r2SCAN meta-GGA predicts that tetragonal GaNi₆Ta in P4/mmm has a density of 10.87 g/cm³, an energy above competing phases of -15 meV/atom, a cohesive energy of 5.18 eV/atom and a states at Fermi level of 0.16 per eV per atom.
r2SCAN meta-GGA predicts that orthorhombic Zn₅Ba in Cmcm (without spin polarization) has a density of 6.54 g/cm³, a cohesive energy of 1.83 eV/atom and a states at Fermi level of 0.37 per eV per atom.
DFT (PBE) predicts that Th3Pd5-type Y₃Si₅ has a density of 4.30 g/cm³, an energy above competing phases of 10 meV/atom, a cohesive energy of 5.11 eV/atom and a states at Fermi level of 0.37 per eV per atom.
r2SCAN meta-GGA gives Na2SrNiF6 in Pc a density of 3.93 g/cm³, an energy above competing phases of 27 meV/atom and a cohesive energy of 4.51 eV/atom.
r2SCAN meta-GGA predicts that cubic GaIrNiMg in F-43m has a density of 10.65 g/cm³, a cohesive energy of 4.50 eV/atom and a states at Fermi level of 0.32 per eV per atom.
r2SCAN meta-GGA predicts that orthorhombic AlLiGeO₄ in Imma has a density of 4.51 g/cm³, an energy above competing phases of 30 meV/atom and a cohesive energy of 5.40 eV/atom.
r2SCAN+rVV10 gives tetragonal BiAgOTe in P4/nmm a density of 9.16 g/cm³ and a cohesive energy of 3.42 eV/atom.
r2SCAN+U predicts that monoclinic MnAgNa₂Cl₆ in P2₁/c has a density of 3.14 g/cm³, an energy above competing phases of 6 meV/atom and a states at Fermi level of 0.16 per eV per atom.
r2SCAN+rVV10 gives (NH4)2(I2)I2 in C2/m a density of 3.18 g/cm³, an energy above competing phases of 31 meV/atom and a cohesive energy of 2.82 eV/atom.
DFT (PBE) predicts that OsGa in Pm-3m has a density of 15.26 g/cm³, a cohesive energy of 5.39 eV/atom and a states at Fermi level of 0.77 per eV per atom.
r2SCAN meta-GGA predicts that Sc3TaOs2Cu in I4mm has a density of 10.06 g/cm³, a cohesive energy of 6.14 eV/atom and a states at Fermi level of 0.41 per eV per atom.
r2SCAN meta-GGA predicts that ZrCrB4 in P6/mmm has a density of 5.71 g/cm³, an energy above competing phases of 53 meV/atom, a cohesive energy of 6.32 eV/atom and a states at Fermi level of 0.21 per eV per atom.
r2SCAN+rVV10 gives tetragonal BiCeNSe₂ in P4/nmm a density of 7.25 g/cm³, an energy above competing phases of 28 meV/atom and a cohesive energy of 4.58 eV/atom.
r2SCAN meta-GGA predicts that rhombohedral W₂Ba₃O₉ in R-3c has a density of 7.36 g/cm³, an energy above competing phases of 0 meV/atom and a cohesive energy of 6.32 eV/atom.
r2SCAN meta-GGA predicts that Pd5In4 in P-3m1 has a density of 10.64 g/cm³, an energy above competing phases of 49 meV/atom, a cohesive energy of 3.88 eV/atom and a states at Fermi level of 0.35 per eV per atom.
r2SCAN+rVV10 gives triclinic V₂Ni₅O₈F₄ in P-1 a density of 4.88 g/cm³, an energy above competing phases of 21 meV/atom and a cohesive energy of 5.27 eV/atom.
r2SCAN+rVV10 predicts that tetragonal tungsten(V) oxytrichloride (WOCl₃) in P4₂/mnm (without spin polarization) has a density of 4.70 g/cm³ and a cohesive energy of 4.52 eV/atom.
r2SCAN+rVV10 predicts that KAgBr3 in Pnma has a density of 4.40 g/cm³, an energy above competing phases of -23 meV/atom, a cohesive energy of 2.72 eV/atom and a states at Fermi level of 0.26 per eV per atom.
r2SCAN meta-GGA gives perovskite KMgF3 in Pm-3m a density of 3.17 g/cm³, an energy above competing phases of -24 meV/atom and a cohesive energy of 4.62 eV/atom. In the lab, it shows a density of 3.15 g/cm³ (perovskite, single crystal, 293 K, bulk density).
r2SCAN meta-GGA gives orthorhombic Zn₂CuCsSe₃ in P222₁ a density of 5.24 g/cm³, an energy above competing phases of 62 meV/atom and a cohesive energy of 2.97 eV/atom.
r2SCAN+rVV10 predicts that trigonal AlNi₂KO₆ in P-31m has a density of 3.63 g/cm³, an energy above competing phases of 19 meV/atom and a cohesive energy of 4.93 eV/atom.
r2SCAN meta-GGA predicts that orthorhombic CrFeCs₂S₄ in Imm2 has a density of 3.48 g/cm³, an energy above competing phases of 5 meV/atom and a cohesive energy of 3.83 eV/atom.
r2SCAN meta-GGA gives NaAgF3 in Cc a density of 4.35 g/cm³, an energy above competing phases of 19 meV/atom and a cohesive energy of 3.29 eV/atom.
r2SCAN meta-GGA predicts that trigonal Al₂V₃TiC₂ in P3m1 has a density of 4.71 g/cm³, an energy above competing phases of 5 meV/atom, a cohesive energy of 5.77 eV/atom and a states at Fermi level of 0.52 per eV per atom.
r2SCAN meta-GGA predicts that IrHS2 in Pnnm has a density of 7.93 g/cm³, an energy above competing phases of 23 meV/atom and a cohesive energy of 4.21 eV/atom.
r2SCAN meta-GGA gives UTaO5 in Pma2 a density of 8.41 g/cm³, an energy above competing phases of 21 meV/atom and a cohesive energy of 7.26 eV/atom.
r2SCAN+rVV10 gives hexagonal thallium monoselenide (TlSe) in P6₃/mmc a density of 8.79 g/cm³, a cohesive energy of 2.86 eV/atom and a states at Fermi level of 0.397 per eV per atom. When TlSe (tetragonal, I4/mcm) is measured, the density is 8.2 g/cm³.
r2SCAN meta-GGA gives orthorhombic Zn₃Rb₂SiP₄ in C222 a density of 3.83 g/cm³, an energy above competing phases of 17 meV/atom and a cohesive energy of 2.89 eV/atom.
r2SCAN meta-GGA gives rhombohedral GaNi₃Lu₂ in R-3m a density of 10.84 g/cm³, an energy above competing phases of 24 meV/atom, a cohesive energy of 4.79 eV/atom and a states at Fermi level of 0.55 per eV per atom.
r2SCAN meta-GGA gives tetragonal ScLiCs₂Sb₂ in P-4m2 a density of 4.25 g/cm³, an energy above competing phases of 14 meV/atom and a cohesive energy of 2.86 eV/atom.
DFT (PBE) gives tetragonal PdBa₂O₂Br₂ in I4/mmm a density of 5.70 g/cm³, an energy above competing phases of 52 meV/atom, a cohesive energy of 4.20 eV/atom and a states at Fermi level of 0.52 per eV per atom.
r2SCAN+rVV10 predicts that orthorhombic tin dibromide (SnBr₂) in Pbcn has a density of 4.28 g/cm³, an energy above competing phases of 45 meV/atom and a cohesive energy of 2.93 eV/atom. As measured, SnBr2 (Pnma) has a density of 4.92 g/cm³ and a cohesive energy of 193 kcal/mol (298 K).